r2SCAN-D4//ωB97X-D3(BJ) run on gas-phase dissociative ionization e⁻ + HfMeCl2 → HfCl2⁺ + CH3 + 2 e⁻ (remark: not checked against measurements) finished: thermochemical threshold at 0 K = 10.53 eV
PBE0-D3(BJ)//ωB97X-D3(BJ) run on gas-phase dissociative electron attachment e⁻ + AlH2(nBu) → AlH(nBu) + H⁻ (remark: not checked against measurements) finished: thermochemical threshold at 0 K = 2.81 eV
B2GP-PLYP-D3(BJ)//ωB97X-D3(BJ) run on formation of the TaI4⁺/I⁻ ion pair in electron collisions with free TaI5 molecules (remark: not checked against measurements) finished: thermochemical threshold at 0 K = 5.72 eV
r2SCAN-D4//ωB97X-D3(BJ) run on electron-attachment-induced fragmentation of vapor-phase ZrH2Cl2 into ZrH2Cl⁻ and neutral Cl (remark: not checked against measurements; a ground state's spin is unsure) finished: thermochemical threshold at 0 K = 4.10 eV
ωB97M-V//ωB97X-D3(BJ) run on electron-induced ion-pair dissociation of gaseous AgCl(NH3) into NH3⁺ and AgCl⁻ (remark: not checked against measurements) finished: thermochemical threshold at 0 K = 9.90 eV
PBE0-D3(BJ)//ωB97X-D3(BJ) run on gas-phase dissociative ionization e⁻ + GeCl2(OiPr) → GeCl2 + OiPr⁺ (rearranged) + 2 e⁻ (remark: not checked against measurements) finished: thermochemical threshold at 0 K = 7.39 eV
CCSD(T)//ωB97X-D3(BJ) run on dissociative (e,2e) reaction of gas-phase BH(OH2) leading to neutral B(OH2) and the H⁺ ion (remark: not checked against measurements; a structure keeps a stray imaginary mode; the neutral has a lower form) finished: thermochemical threshold at 0 K = 17.18 eV
B2GP-PLYP-D3(BJ)//ωB97X-D3(BJ) run on AlF2⁺ + NH2⁻ channel in the electron-impact ion-pair dissociation of gas-phase AlF2(NH2) (remark: not checked against measurements) finished: thermochemical threshold at 0 K = 12.59 eV
PBE0-D3(BJ)//ωB97X-D3(BJ) run on gas-phase dissociative ionization e⁻ + HfCp2(OMe)2 → HfCp(OMe)2⁺ + Cp + 2 e⁻ (remark: not checked against measurements) finished: thermochemical threshold at 0 K = 9.17 eV
ωB97M-V//ωB97X-D3(BJ) run on gas-phase ion-pair formation e⁻ + Al(SiMe3)Cl → AlCl⁻ + SiMe3⁺ + e⁻ (remark: not checked against measurements) finished: thermochemical threshold at 0 K = 6.99 eV
PBE0-D3(BJ)//ωB97X-D3(BJ) run on the gas-phase dissociative electron attachment e⁻ + SiMe(NH2)3 → Si(NH2)3⁻ + CH3 (remark: not checked against measurements) finished: thermochemical threshold at 0 K = 3.25 eV
CCSD(T)//ωB97X-D3(BJ) run on the gas-phase ion-pair formation e⁻ + YOBr → YBr⁺ + O⁻ + e⁻ (remark: not checked against measurements) finished: thermochemical threshold at 0 K = 11.83 eV
CCSD(T)//ωB97X-D3(BJ) run on electron-attachment-induced fragmentation of vapor-phase MoCl2I into MoClI⁻ and neutral Cl (remark: not checked against measurements) finished: thermochemical threshold at 0 K = 1.20 eV
ωB97M-V//ωB97X-D3(BJ) run on gas-phase dissociative electron attachment e⁻ + InMe(OMe) → In(OMe) + CH3⁻ (remark: not checked against measurements) finished: thermochemical threshold at 0 K = 0.61 eV
ωB97M-V//ωB97X-D3(BJ) run on electron-attachment-induced fragmentation of vapor-phase WO2S into WO2⁻ and neutral S (remark: not checked against measurements) finished: thermochemical threshold at 0 K = 2.13 eV
B2GP-PLYP-D3(BJ)//ωB97X-D3(BJ) run on C2F5⁺ + Cl + 2e⁻ channel in electron ionization of gaseous C2F5Cl, parent molecule: chloropentafluoroethane (remark: this method's mean absolute error is over its lab check's limit) finished: thermochemical threshold at 0 K = 12.78 eV
CCSD(T)//ωB97X-D3(BJ) run on gas-phase dissociative electron attachment e⁻ + Te(iPr)Cl → TeCl⁻ + iPr (remark: not checked against measurements) finished: thermochemical threshold at 0 K = -0.19 eV
CCSD(T)//ωB97X-D3(BJ) run on SbH⁺ + F + 2e⁻ channel in electron ionization of gaseous SbHF (remark: not checked against measurements) finished: thermochemical threshold at 0 K = 12.82 eV
B2GP-PLYP-D3(BJ)//ωB97X-D3(BJ) run on the gas-phase dissociative ionization e⁻ + SiH3(iPr-amd) → SiH2(iPr-amd) + H⁺ + 2 e⁻, iPr-amd: N,N'-diisopropylacetamidinato (remark: not checked against measurements) finished: thermochemical threshold at 0 K = 17.25 eV
r2SCAN-D4//ωB97X-D3(BJ) run on gas-phase dissociative ionization e⁻ + AlMe(NEt2) → AlMe + NEt2⁺ (rearranged) + 2 e⁻ (remark: not checked against measurements) finished: thermochemical threshold at 0 K = 7.70 eV
ωB97M-V//ωB97X-D3(BJ) run on Zn(NiPr2)⁺ + H + 2e⁻ channel in electron ionization of gaseous ZnH(NiPr2) (remark: not checked against measurements; a ground state's spin is unsure) finished: thermochemical threshold at 0 K = 10.52 eV
PBE0-D3(BJ)//ωB97X-D3(BJ) run on gas-phase dissociative electron attachment e⁻ + (SiMe2OMe)2O → CH3OSi(CH3)OSi(CH3)2OCH3⁻ + CH3, parent molecule: 1,3-dimethoxytetramethyldisiloxane (remark: not checked against measurements) finished: thermochemical threshold at 0 K = 2.77 eV
B2GP-PLYP-D3(BJ)//ωB97X-D3(BJ) run on AlH3⁻ formation through loss of neutral AsH3 in DEA to gaseous AlH3(AsH3) (remark: not checked against measurements) finished: thermochemical threshold at 0 K = 0.20 eV
ωB97M-V//ωB97X-D3(BJ) run on NH2⁻ formation from WCl5(NH2) by gas-phase DEA with loss of neutral WCl5 (remark: not checked against measurements) finished: thermochemical threshold at 0 K = 1.42 eV
PBE0-D3(BJ)//ωB97X-D3(BJ) run on the gas-phase dissociative electron attachment e⁻ + SiH2F → SiH2 + F⁻ (remark: not checked against measurements) finished: thermochemical threshold at 0 K = 2.20 eV
PBE0-D3(BJ)//ωB97X-D3(BJ) run on the gas-phase dissociative electron attachment e⁻ + NbF2Cl2 → NbFCl2 + F⁻ (remark: not checked against measurements) finished: thermochemical threshold at 0 K = 2.25 eV
PBE0-D3(BJ)//ωB97X-D3(BJ) run on gas-phase dissociative ionization e⁻ + MoO2(NEtMe) → MoO2⁺ + NEtMe + 2 e⁻ (remark: not checked against measurements) finished: thermochemical threshold at 0 K = 12.48 eV
PBE0-D3(BJ)//ωB97X-D3(BJ) run on the gas-phase dissociative ionization e⁻ + PH2Ph → PHPh + H⁺ + 2 e⁻ (remark: not checked against measurements) finished: thermochemical threshold at 0 K = 16.73 eV
PBE0-D3(BJ)//ωB97X-D3(BJ) run on the gas-phase dissociative electron attachment e⁻ + SnH2(OH) → SnH2 + OH⁻ (remark: not checked against measurements) finished: thermochemical threshold at 0 K = 1.14 eV
r2SCAN-D4//ωB97X-D3(BJ) run on loss of neutral PH3 on electron ionization of gas-phase Cu(PH3) to leave Cu⁺ and 2 free electrons (remark: not checked against measurements) finished: thermochemical threshold at 0 K = 9.04 eV
CCSD(T)//ωB97X-D3(BJ) run on gas-phase dissociative ionization e⁻ + MoMeF2 → MoF2⁺ + CH3 + 2 e⁻ (remark: not checked against measurements) finished: thermochemical threshold at 0 K = 11.45 eV
r2SCAN-D4//ωB97X-D3(BJ) run on gas-phase dissociative electron attachment e⁻ + SiF(NMe2) → SiF⁻ + NMe2 (remark: not checked against measurements) finished: thermochemical threshold at 0 K = 2.94 eV